GdBe13 (Fm-3c): calculated and measured properties

Density. Measurements give 3.363 g/cm³ (X-ray density). Calculations give 3.42 g/cm³ with DFT (r2SCAN) and 3.43 g/cm³ with r²SCAN+rVV10.